Calculated properties

When BaPtSi (P2<sub>1</sub>3, cubic) is calculated with rVV10 (remark: doubtful: it includes the strain energy of another functional's geometry), the enthalpy of formation is -0.94 eV/atom.
We ran DFT-PBEsol on a sheet of CoCl2 (+3.6% biaxial strain in its plane) and found that its largest local magnetic moment (spin contribution) is 2.538 Bohr magnetons.